Simulation summary

r²SCAN run on RbCd(CO3)F (P-6c2) finished: root-mean-square displacement of Rb along one axis at 298 K = 0.127 angstrom, root-mean-square displacement of Cd along one axis at 298 K = 0.110 angstrom, root-mean-square displacement of C along one axis at 298 K = 0.099 angstrom, root-mean-square displacement of O along one axis at 298 K = 0.127 angstrom, root-mean-square displacement of F along one axis at 298 K = 0.156 angstrom
r2SCAN+U+rVV10 run on Sr4Mn3O8Cl2 (I4/mmm) finished: root-mean-square displacement of Sr along one axis at 298 K = 0.077 angstrom, root-mean-square displacement of Mn along one axis at 298 K = 0.056 angstrom, root-mean-square displacement of O along one axis at 298 K = 0.086 angstrom, root-mean-square displacement of Cl along one axis at 298 K = 0.094 angstrom
r2SCAN+U run on BiNiIn2O6 (R3) finished: root-mean-square displacement of Bi along one axis at 298 K = 0.072 angstrom, root-mean-square displacement of Ni along one axis at 298 K = 0.074 angstrom, root-mean-square displacement of In along one axis at 298 K = 0.071 angstrom, root-mean-square displacement of O along one axis at 298 K = 0.086 angstrom
r²SCAN run on MgPd2 (Pnma) finished: root-mean-square displacement of Mg along one axis at 298 K = 0.093 angstrom, root-mean-square displacement of Pd along one axis at 298 K = 0.085 angstrom